Calculated properties

formula	system	method	remark	average bond length around Sb [Å]	displacement Δr of Sb relative to the host lattice site [Å]	average bond length of the replaced host atom before doping [Å]
Sb-doped ZnSe (F-43m, 6.25% of Se sites substituted, 1.4×10²¹ cm⁻³)	periodic array of neutral dopants, at the undoped r2SCAN lattice, site symmetry -43m	r2SCAN	not checked against measurements	2.547	0.00	2.454